Simulation summary

rev-vdW-DF2 predicts that the reaction Ir(MeCp)(cod)* → Ir(cyclo[CCH2CH2CHCHCH2CH2CH])(MeCp)* + H* on Ir(111) precovered with 5.0 O per nm² (1.61 nm² cell, cod: 1,5-cyclooctadiene) has a C-H bond length in the transition state (breaking bond) of 1.76 angstrom, a TS imaginary mode frequency with a frozen slab (absolute value) of 750 cm^-1, a transition-state net Bader charge of the adsorbate of 0.35 e and a ZPE correction to E_a,fwd of -0.21 eV.

rev-vdW-DF2 predicts that the reaction Ru(Me-amd)2(CO)2* → Ru(CH3NC(CH3)NCH2)(Me-amd)(CO)2* + H* on Ru(10-15) precovered with 5.9 O per nm² (1.69 nm² cell, Me-amd: N,N'-dimethylacetamidinate) (remark: the layer rearranges into a higher form than its reference, and a lower one may exist; the search may have missed a lower arrangement of the layer) has a C-H bond length in the transition state (breaking bond) of 1.51 angstrom, a TS imaginary mode frequency with a frozen slab (absolute value) of 890 cm^-1, a transition-state net Bader charge of the adsorbate of -0.56 e and a ZPE correction to E_a,fwd of -0.19 eV.